Computed values

We ran DFT-r2SCAN on an O atom (bonded to 1 In, 2 Ga and 1 Zn at 1.89 to 2.27 Å) in low-density a-InGaZnO$_{4}$ (ρ = 5.53 g/cm³) (non-defective cell, melt-quench realization 5) (remark: such values missed their lab check; a learned potential made the glass) and found that its quadrupole coupling C_Q of ¹⁷O is 2.98 MHz and its field-gradient asymmetry η is 0.57.